crystal	case	theory	quadrupole coupling eQVzz/h of ³³S [MHz]	field-gradient asymmetry η	net spin on the atom (in its Voronoi cell) [electrons]	net s spin on the atom (in its PAW sphere) [electrons]	net p spin on the atom (in its PAW sphere) [electrons]	net d spin on the atom (in its PAW sphere) [electrons]
baddeleyite-type HfO2	sulfur at the oxygen position paired with titanium at the hafnium position, charge -1, spin 1/2, on the O site with 3 Hf at a mean 2.08 Å, about C1 symmetry, nucleus: S with 1 Ti at 2.31 Å and 2 Hf at 2.40 to 2.49 Å, part of the defect, 2.31 Å from the atom with the most spin	HSE	-4.51	0.40	0.011	-0.002	-0.009	0.006